Compound & Symmetry & Theory & Result \\
\hline
MnICl & P2_1/m, #11 & hybrid DFT (HSE06) & calculated VBM–CBM gap 3.6 eV \\
Y4RuPt & C2/c, #15 & DFT (r2SCAN) & interband contribution to ε2 at 3 eV 13; interband contribution to ε2 at 5 eV 7.1 \\
BaAgAuSb2 & I-4m2, #119 & r2SCAN+rVV10 & Re εr at 633 nm wavelength 3.7; imaginary dielectric function ε2(633 nm) 17 \\
W3Al & Cmmm, #65 & DFT (r2SCAN) & unscreened free-electron (Drude) plasma energy 5.41 eV; lowest principal unscreened plasma frequency 4.55 eV; lowest volume plasmon energy Ep 23.98 eV; total solar absorptance of an opaque surface 42 %; visible light transmittance of a 10 nm film 14 %; width of the hyperbolic frequency range 0.00 eV \\
La4PNS2 & P2/m, #10 & DFT (r2SCAN) & modulus of rigidity 49.0 GPa; Young's modulus of elasticity 124 GPa; Poisson's coefficient ν 0.27; mass density 5.65 g/cm3; bulk modulus −V(∂P/∂V) 88.4 GPa; AU 0.71 \\
Ge2IBr3 & C2/m & r2SCAN+rVV10 & calculated smallest direct gap 2.30 eV; calculated fundamental gap including spin–orbit effects 2.17 eV \\
TlFe(PO4)2 & I-4m2, #119 & r2SCAN+U & shortest P–O distance 1.54 Å; shortest Fe–O distance 2.18 Å; shortest Tl–O distance 2.24 Å \\
LaPt3Si2 & C2/m, #12 & DFT (r2SCAN) & N(EF) with SOC 0.44 per eV per atom; cohesion energy calculated with SO coupling 5.78 eV per atom \\
NaWSbO6 & Imma, #74 & DFT (r2SCAN) & average Bader volume per Na atom 9.8 Å^3; average Bader volume per W atom 8.5 Å^3; average Bader volume per Sb atom 8.7 Å^3; average Bader volume per O atom 15.2 Å^3 \\
C6H8Br2Cl4N4Pd & C2/c, #15 & r2SCAN+rVV10 & hole mass 8° off the a-axis 25 m0; m*h,b 44 m0 \\
C15H17N3O2 & P2_1, #4 & r2SCAN+SOC & energy separation of the spin-split valence bands 0.00 meV; conduction-band spin splitting 0.00 meV \\
CuInSb2Se5 & Cmc2_1, #36 & r2SCAN+rVV10 shifted to the HSE06 gap & refractive index for 589 nm light polarised parallel to the a-axis 5.94; refractive index nb at 589 nm 4.58; c-axis refractive index at 589 nm 4.47 \\